Calculations on an O atom (bonded to 1 In and 2 Ga; 3.68 Å from the defect) at interstitial H (charge +1; as a hydroxyl; nearest metals Ga at 2.4 Å, Ga at 2.5 Å, Ga at 3.2 Å, Ga at 3.2 Å and In at 3.5 Å) in a-InGaZnO (In:Ga:Zn = 2:3:1) with LAK on r2SCAN geometries (remark: such values missed their lab check; a learned potential made the glass; includes a lasting rearrangement of the glass) yield a NQCC C_Q for ¹⁷O of 3.95 MHz. With LAK on r2SCAN geometries, we obtain for an O atom (bonded to 3 In and 1 Zn; 3.55 Å from the defect) at an O vacancy (charge 0; the missing O was bonded to 3 In; nearest metals In at 1.7 Å, In at 2.0 Å, In at 2.3 Å, Ga at 3.0 Å and Ga at 3.5 Å) in a-InGaZnO (In:Ga:Zn = 3:2:1) (remark: such values missed their lab check; a learned potential made the glass) a NQCC C_Q for ¹⁷O of -2.48 MHz. Calculations on an O atom (bonded to 3 Ga; 2.07 Å from the defect) at an O vacancy (charge +2; the missing O was bonded to 4 Ga; nearest metals Ga at 2.1 Å, Ga at 2.2 Å, Ga at 2.3 Å, Ga at 2.5 Å and Ga at 3.4 Å) in amorphous Ga2O3 with LAK on r2SCAN geometries (remark: such values missed their lab check; a learned potential made the glass) yield a NQCC C_Q for ¹⁷O of 4.38 MHz. With LAK on r2SCAN geometries, we obtain for an O atom (bonded to 1 In and 2 Ga; 3.44 Å from the defect) at an O vacancy with one H 2.7 Å away (charge -1; as H on metal; the missing O was bonded to 1 Ga and 2 Zn; the metals nearest to the vacant site are Ga at 1.4 Å, Zn at 1.8 Å, Ga at 2.9 Å, Zn at 3.4 Å and Ga at 3.7 Å) in InGaZnO4 (amorphous, low density, 5.53 g/cm³) (remark: such values missed their lab check; a learned potential made the glass; metals trap two of the electrons, and in HSE06 such forms are almost never as stable as charge +1) a NQCC C_Q for ¹⁷O of 4.98 MHz. Calculations on an O atom (bonded to 1 In and 2 Ga; 2.88 Å from the defect) at interstitial H (charge -1; as H on metal; nearest metals Ga at 1.6 Å, Zn at 2.2 Å, Zn at 2.6 Å, Ga at 3.1 Å and Ga at 3.2 Å) in amorphous In-Ga-Zn oxide (In:Ga:Zn = 1:2:1) with LAK on r2SCAN geometries (remark: such values missed their lab check; a learned potential made the glass; usually not the lowest form at this charge; includes a lasting rearrangement of the glass) yield a NQCC C_Q for ¹⁷O of 5.50 MHz. Calculations on an O atom (bonded to 2 Ga and 2 Zn; 3.29 Å from the defect) at an O vacancy holding one H (charge +1; as H on metal; the missing O was bonded to 2 Ga and 1 Zn; nearest metals Zn at 1.9 Å, Ga at 2.0 Å, Ga at 2.4 Å, Zn at 3.2 Å and Ga at 3.3 Å) in amorphous Ga-Zn-O with Ga:Zn = 1:2 with LAK on r2SCAN geometries (remark: such values missed their lab check; a learned potential made the glass; the sign means little, as η is near 1) yield a NQCC C_Q for ¹⁷O of -1.79 MHz. With HSE06 on r2SCAN geometries, we obtain for an O atom (bonded to 2 In, 1 Ga and 1 Zn; 2.76 Å from the defect) at an O vacancy with one H 2.8 Å away (charge -1; as H on metal; the missing O was bonded to 1 In, 1 Ga and 2 Zn; the metals nearest to the vacant site are Ga at 1.5 Å, In at 1.8 Å, Zn at 2.7 Å, Zn at 2.9 Å and Zn at 3.0 Å) in a-InGaZnO (In:Ga:Zn = 3:1:2) (remark: such values missed their lab check; a learned potential made the glass; it may ionize in a larger cell; metals trap two of the electrons, and in HSE06 such forms are almost never as stable as charge +1) a NQCC C_Q for ¹⁷O of 3.26 MHz. Calculations on an O atom (bonded to 2 In and 2 Ga at 1.90 to 2.44 Å) in a-InGaZnO (In:Ga:Zn = 1:4:1) (pristine structure from quench run 7) with HSE06 on r2SCAN geometries (remark: such values missed their lab check; a learned potential made the glass) yield a NQCC C_Q for ¹⁷O of 3.69 MHz. With LAK on r2SCAN geometries, we obtain for an O atom (bonded to 3 Ga; to 2 Ga and 1 Zn without the defect; 3.98 Å from the defect) at an O vacancy (charge 0; the missing O was bonded to 2 Ga and 1 Zn; nearest metals Ga at 1.4 Å, Ga at 1.6 Å, Zn at 2.4 Å, Ga at 3.1 Å and Ga at 3.3 Å) in amorphous Ga-Zn-O with Ga:Zn = 2:1 (remark: such values missed their lab check; a learned potential made the glass) a NQCC C_Q for ¹⁷O of 3.91 MHz. Calculations on an O atom (bonded to 2 In and 2 Ga; 3.35 Å from the defect) at an O vacancy (charge +2; the missing O was bonded to 2 Ga and 1 Zn; nearest metals Ga at 1.9 Å, Zn at 2.1 Å, Ga at 2.6 Å, Ga at 3.2 Å and Zn at 3.3 Å) in a-InGaZnO (In:Ga:Zn = 1:3:2) with LAK on r2SCAN geometries (remark: such values missed their lab check; a learned potential made the glass) yield a NQCC C_Q for ¹⁷O of 3.19 MHz. Calculations on an O atom (bonded to 1 In and 3 Zn; to 2 In and 2 Zn without the defect; 2.82 Å from the defect) at an O vacancy (charge 0; the missing O was bonded to 1 In and 2 Zn; nearest metals Zn at 1.7 Å, In at 1.8 Å, Zn at 2.4 Å, In at 3.5 Å and In at 3.5 Å) in amorphous In-Zn-O with In:Zn = 2:1 with HSE06 on r2SCAN geometries (remark: such values missed their lab check; a learned potential made the glass; includes a lasting rearrangement of the glass) yield a NQCC C_Q for ¹⁷O of 3.52 MHz. Calculations on an O atom (bonded to 1 In, 1 Ga and 1 Zn; to 1 In, 1 Ga and 2 Zn without the defect; 3.71 Å from the defect) at an O vacancy (charge 0; the missing O was bonded to 1 In, 1 Ga and 2 Zn; nearest metals Zn at 1.6 Å, Zn at 1.6 Å, In at 2.0 Å, Ga at 2.3 Å and Zn at 3.3 Å) in amorphous In-Ga-Zn oxide (In:Ga:Zn = 2:1:3) with LAK on r2SCAN geometries (remark: such values missed their lab check; a learned potential made the glass) yield a NQCC C_Q for ¹⁷O of 2.56 MHz. Calculations on an O atom (bonded to 1 In and 2 Ga; 3.02 Å from the defect) at an O vacancy holding one H (charge +1; as H on metal; the missing O was bonded to 1 In and 2 Ga; nearest metals Ga at 1.6 Å, In at 2.3 Å, Ga at 2.7 Å, Ga at 2.9 Å and Ga at 3.2 Å) in amorphous In-Ga-O with In:Ga = 1:5 with HSE06 on r2SCAN geometries (remark: such values missed their lab check; a learned potential made the glass; includes a lasting rearrangement of the glass) yield a NQCC C_Q for ¹⁷O of 5.27 MHz. Calculations on an O atom (bonded to 5 Zn at 1.98 to 2.20 Å) in amorphous Ga-Zn-O with Ga:Zn = 1:5 (pristine structure from quench run 7) with r2SCAN (remark: such values missed their lab check; a learned potential made the glass) yield a NQCC C_Q for ¹⁷O of 2.23 MHz and an EFG tensor asymmetry of 0.82. With r2SCAN, we obtain for an O atom (bonded to 3 Ga; 3.37 Å from the defect) at an O vacancy (charge +2; the missing O was bonded to 2 Ga and 1 Zn; nearest metals Ga at 3.0 Å, Zn at 3.0 Å, Ga at 3.0 Å, Ga at 3.0 Å and Ga at 3.7 Å) in amorphous Ga-Zn-O with Ga:Zn = 1:1 (remark: such values missed their lab check; a learned potential made the glass; includes a lasting rearrangement of the glass) a NQCC C_Q for ¹⁷O of 5.65 MHz and an EFG tensor asymmetry of 0.41. With r2SCAN, we obtain for an O atom (bonded to 3 Ga and 1 Zn; 3.76 Å from the defect) at an O vacancy (charge +2; the missing O was bonded to 2 Ga and 1 Zn; nearest metals Ga at 1.8 Å, Zn at 2.4 Å, Ga at 2.5 Å, Ga at 3.2 Å and Ga at 3.5 Å) in amorphous Ga-Zn-O with Ga:Zn = 5:1 (remark: such values missed their lab check; a learned potential made the glass; the sign means little, as η is near 1) a NQCC C_Q for ¹⁷O of 1.94 MHz and an EFG tensor asymmetry of 0.98. Calculations on an O atom (bonded to 1 In, 1 Ga and 2 Zn; to 1 Ga and 3 Zn without the defect; 3.67 Å from the defect) at interstitial H (charge +1; as a hydroxyl; nearest metals Zn at 2.4 Å, Zn at 2.4 Å, Zn at 2.5 Å, Ga at 2.6 Å and Zn at 2.6 Å) in a-InGaZnO (In:Ga:Zn = 1:3:6) with LAK on r2SCAN geometries (remark: such values missed their lab check; a learned potential made the glass) yield a NQCC C_Q for ¹⁷O of 3.96 MHz. Calculations on an O atom (bonded to 3 In and 1 Ga; to 2 In and 1 Ga without the defect; 2.42 Å from the defect) at interstitial H (charge -1; as a hydroxyl; nearest metals Ga at 2.3 Å, Ga at 2.5 Å, In at 2.5 Å, Ga at 2.9 Å and In at 3.0 Å) in amorphous In-Ga-O with In:Ga = 1:2 with LAK on r2SCAN geometries (remark: such values missed their lab check; a learned potential made the glass; metals trap two of the electrons, and in HSE06 such forms are almost never as stable as charge +1; includes a lasting rearrangement of the glass) yield a NQCC C_Q for ¹⁷O of -3.84 MHz. With LAK on r2SCAN geometries, we obtain for an O atom (bonded to 1 In and 3 Zn; 1.66 Å from the defect) at interstitial H (charge -1; as a hydroxyl; nearest metals Zn at 2.4 Å, Zn at 2.4 Å, Zn at 2.7 Å, Zn at 2.7 Å and Zn at 3.0 Å) in amorphous In-Zn-O with In:Zn = 1:5 (remark: such values missed their lab check; a learned potential made the glass; it may ionize in a larger cell; metals trap two of the electrons, and in HSE06 such forms are almost never as stable as charge +1; includes a lasting rearrangement of the glass) a NQCC C_Q for ¹⁷O of 1.88 MHz. Calculations on an O atom (bonded to 3 In and 1 Zn; 3.81 Å from the defect) at interstitial H (charge -1; as a hydroxyl; nearest metals In at 2.4 Å, In at 2.7 Å, In at 2.7 Å, In at 3.0 Å and Ga at 3.2 Å) in a-InGaZnO (In:Ga:Zn = 3:1:1) with r2SCAN (remark: such values missed their lab check; a learned potential made the glass; the structure isn't a minimum in HSE06; it may ionize in a larger cell; metals trap two of the electrons, and in HSE06 such forms are almost never as stable as charge +1) yield a NQCC C_Q for ¹⁷O of 1.88 MHz and an EFG tensor asymmetry of 0.50. Calculations on an O atom (bonded to 2 In and 1 Zn at 1.89 to 2.09 Å) in amorphous In-Zn-O with In:Zn = 5:1 (pristine structure from quench run 5) with HSE06 on r2SCAN geometries (remark: such values missed their lab check; a learned potential made the glass) yield a NQCC C_Q for ¹⁷O of 5.67 MHz. With HSE06 on r2SCAN geometries, we obtain for an O atom (bonded to 3 In and 1 Ga; 2.69 Å from the defect) at interstitial H (charge +1; as a hydroxyl; nearest metals Ga at 2.4 Å, In at 2.6 Å, In at 2.6 Å, In at 2.7 Å and In at 2.9 Å) in amorphous In-Ga-O with In:Ga = 1:1 (remark: such values missed their lab check; a learned potential made the glass) a NQCC C_Q for ¹⁷O of -3.30 MHz. With LAK on r2SCAN geometries, we obtain for an O atom (bonded to 2 Ga and 1 Zn; 3.88 Å from the defect) at an O vacancy (charge +2; the missing O was bonded to 2 In and 1 Zn; nearest metals In at 1.7 Å, In at 2.4 Å, Zn at 2.8 Å, Ga at 3.1 Å and Zn at 3.5 Å) in a-InGaZnO (In:Ga:Zn = 2:1:2) (remark: such values missed their lab check; a learned potential made the glass) a NQCC C_Q for ¹⁷O of 3.76 MHz. Calculations on an O atom (bonded to 1 Ga and 3 Zn at 1.85 to 2.15 Å) in amorphous In-Ga-Zn oxide (In:Ga:Zn = 1:1:2) (defect-free, quenched sample 8) with HSE06 on r2SCAN geometries (remark: such values missed their lab check; a learned potential made the glass) yield a NQCC C_Q for ¹⁷O of 2.77 MHz.